First-principles data

formula; space group; case; functional; remark; result
Ga4AlP2As3; Imm2; +1.2% biaxial strain in the (010) plane; PET-MAD-S 1.6 (machine-learned potential); -; "energy relative to the unstrained structure 2.966 meV/atom; average of the two in-plane principal stresses (tension taken as positive) 1.784 GPa"
B2Al4N3As3; P3m1; -; PET-OMat-S (machine-learned potential); -; softest optical mode frequency at q = 0 (negative if unstable) -103.3 1/cm
NiIrBa2O6; Fm-3m; -; CHGNet 0.3.0 (machine-learned potential); -; softest optical mode frequency at q = 0 (negative if unstable) 10.84 1/cm
NdS2; P21/c; -; GGA-PBEsol; -; magnetization M 1.00 Bohr magnetons per atom
Cu6BaAs2; P4/mmm; -; SevenNet-0 (machine-learned potential); -; E_form -0.29 eV/atom
Ti2Ru2CoCuAl2; P-4m2; P-4m2 order with 67% unlike pairs; r²SCAN; -; "near-Fermi-level density of states (DOS, window half-width ≈ 0.4 eV) 0.358 states/eV per atom; energy measured from that of the P-4m2 ordering with an unlike-pair fraction of 100% -22.43 meV/atom"
Sn3S5Te; P31m; -; r2SCAN+D3(BJ); -; "elastic constant C33 24.91 GPa; elastic constant C44 8.69 GPa; Hill-averaged Poisson ratio 0.241"
ScHI2; R3m; +1.5% shear strain between [1-100] and [0001]; LDA; -; theoretical direct band gap 2.331 eV
Ga6InAs5P2; Imm2; -; GGA-PBEsol; -; reciprocal of the direction-averaged inverse hole effective mass 0.093 mₑ
As4S3Te3; Cm; on the lattice of Sb4S3Te3; rev-vdW-DF2; doubtful: the gap is so narrow that the bands may be inverted; conduction-band effective mass 0.23 mₑ
InLi6Ba2; P-3m1; -; r²SCAN; -; volume 29.0 A^3/atom
GaAl3In4Zr8; I4/mmm; -; vdW-DF3-opt2; doubtful: it includes the strain energy of another functional's geometry; E_form -0.43 eV/atom